DFT results

Hg2Mo2O7 (P-1), Ta substituting for Mo (site 1 of 2), 1 in 8 / PET-MAD-S 1.6 (machine-learned potential) / ΔE_sub -1.80 eV
fluorite-type Sn2Pt (Fm-3m), Pt-site Ru (RuPt), sublattice concentration 1/8 / r²SCAN (remark: doubtful) / ΔE_sub 0.73 eV
RhTi2Si2 (P4/mbm), Si-site Ge (GeSi), sublattice concentration 1/12 / PET-OMat-S (machine-learned potential) / ΔE_sub 0.62 eV
HfSe3 (hafnium triselenide) (P2_1/m), Se-site Al (AlSe) (site 2 of 3), sublattice concentration 1/24 / r2SCAN+D3(BJ) (remark: doubtful) / ΔE_sub 0.17 eV
Al8Ir2V (Immm), Al-site Ge (Ge_Al) (next to 7 Al, 3 Ir and 1 V), sublattice concentration 1/32 / HSE06 / ΔE_sub 0.77 eV
B6P5As (Cm), P-site Se (SeP) (site 2 of 5), sublattice concentration 1/10 / PET-MAD-S 1.6 (machine-learned potential) / ΔE_sub 1.15 eV
YSb4Te7 (P-3m1), Sb-site Sn (SnSb) (3-fold site), sublattice concentration 1/12 / PET-OMat-S (machine-learned potential) (remark: doubtful: it includes the strain energy of another functional's geometry) / ΔE_sub -1.07 eV
Zn5HgSe6 (P1), Zn-site Al (AlZn) (site 1 of 5), sublattice concentration 1/20 / HSE06 (remark: doubtful: it includes the strain energy of another functional's geometry) / ΔE_sub 1.06 eV
Cu2B2S3Se (C2), Cu-site Pt (PtCu), sublattice concentration 1/8 / r²SCAN / ΔE_sub 1.61 eV
Hf3Te (P1), S substituting for Te, 1 in 8 / PET-OMat-S (machine-learned potential) / ΔE_sub -1.12 eV
rock-salt ScP (Fm-3m), S substituting for P, 1 in 27 / r2SCAN+SOC (remark: doubtful: it includes the strain energy of another functional's geometry) / ΔE_sub -1.60 eV
Cs4Au3Ag (Pmm2), Pd substituting for Ag, 1 in 4 / r2SCAN+rVV10 (remark: doubtful: it includes the strain energy of another functional's geometry) / ΔE_sub 0.37 eV
Bi2ScSbTe6 (Pm), Te-site Se (SeTe) (site 1 of 6), sublattice concentration 1/24 / rVV10 / ΔE_sub -0.43 eV
Hf2MnFeIr2Al2 (P-4m2), V substituting for Mn, 1 in 4 / GAM (remark: doubtful: it includes the strain energy of another functional's geometry) / ΔE_sub 0.06 eV
In3SeF7, Br substituting for F (site 1 of 3) in a sheet, 1 in 21 / r²SCAN / ΔE_sub 1.70 eV
Ba2LaRuO6 (P-1), Sr substituting for La, 1 in 4 / r²SCAN (remark: not the ground state; doubtful) / ΔE_sub 3.08 eV